Computed values

With binary-encounter-Bethe (BEB) theory on Hartree-Fock orbitals with an ωB97M-V threshold, we obtain for gaseous WCl5(OSiMe3) (name: pentachloro(trimethylsiloxo)tungsten) (remark: not checked against measurements) a total electron-impact ionization cross section at 100 eV of 30.5 Å², a total electron-impact ionization cross section at 200 eV of 24.0 Å², a total electron-impact ionization cross section at 500 eV of 14.0 Å² and a total electron-impact ionization cross section at 1000 eV of 8.46 Å².
With binary-encounter-Bethe (BEB) theory on G0W0 levels//ωB97X-D3(BJ), we obtain for gaseous SnMe(OH)3 (name: trihydroxo(methyl)tin) (remark: not checked against measurements) a total electron-impact ionization cross section at 100 eV of 12.5 Å², a total electron-impact ionization cross section at 200 eV of 10.3 Å², a total electron-impact ionization cross section at 500 eV of 6.20 Å² and a total electron-impact ionization cross section at 1000 eV of 3.80 Å².
Calculations on gaseous SbH2F (name: fluorodihydridoantimony) with binary-encounter-Bethe (BEB) theory on G0W0 levels//ωB97X-D3(BJ) (remark: not checked against measurements) yield a total electron-impact ionization cross section at 100 eV of 5.98 Å², a total electron-impact ionization cross section at 200 eV of 4.78 Å², a total electron-impact ionization cross section at 500 eV of 2.83 Å² and a total electron-impact ionization cross section at 1000 eV of 1.72 Å².
With binary-encounter-Bethe (BEB) theory on G0W0 levels//ωB97X-D3(BJ), we obtain for gaseous Al(iPr)Cl2 (name: dichloro(isopropyl)aluminium) (remark: not checked against measurements) a total electron-impact ionization cross section at 100 eV of 17.5 Å², a total electron-impact ionization cross section at 200 eV of 13.5 Å², a total electron-impact ionization cross section at 500 eV of 7.71 Å² and a total electron-impact ionization cross section at 1000 eV of 4.62 Å².
Calculations on gaseous Ge(OH)2 (name: dihydroxogermanium) with binary-encounter-Bethe (BEB) theory on G0W0 levels//ωB97X-D3(BJ) (remark: not checked against measurements) yield a total electron-impact ionization cross section at 100 eV of 7.25 Å², a total electron-impact ionization cross section at 200 eV of 5.93 Å², a total electron-impact ionization cross section at 500 eV of 3.57 Å² and a total electron-impact ionization cross section at 1000 eV of 2.19 Å².
With binary-encounter-Bethe (BEB) theory on G0W0 levels//ωB97X-D3(BJ), we obtain for gaseous GeCl2(NH2)2 (name: diaminodichlorogermane) (remark: not checked against measurements) a total electron-impact ionization cross section at 100 eV of 14.7 Å², a total electron-impact ionization cross section at 200 eV of 11.5 Å², a total electron-impact ionization cross section at 500 eV of 6.63 Å² and a total electron-impact ionization cross section at 1000 eV of 3.99 Å².
With binary-encounter-Bethe (BEB) theory on G0W0 levels//ωB97X-D3(BJ), we obtain for gaseous ZrF4(SMe2) (name: (dimethyl sulfide)tetrafluorozirconium) (remark: not checked against measurements) a total electron-impact ionization cross section at 100 eV of 17.7 Å², a total electron-impact ionization cross section at 200 eV of 15.1 Å², a total electron-impact ionization cross section at 500 eV of 9.41 Å² and a total electron-impact ionization cross section at 1000 eV of 5.85 Å².
Calculations on gaseous GaO (name: gallium monoxide) with binary-encounter-Bethe (BEB) theory on Hartree-Fock orbitals with an ωB97M-V threshold (remark: not checked against measurements) yield a total electron-impact ionization cross section at 100 eV of 4.67 Å² and a total electron-impact ionization cross section at 200 eV of 3.95 Å².